Simulation summary

Compound  Space group  Case  Theory  Remark  Result
C6Nb3Si2W  P3m1  Hf dopant on a Nb site (site 1 of 3), 1 in 9  SOGGA  doubtful: it includes the strain energy of another functional's geometry  substitution energy E_sub -0.59 eV
TaTi5C4Si2  P-3m1  -  r2SCAN meta-GGA  -  cell length a 3.080 Å; c lattice constant 17.76 Å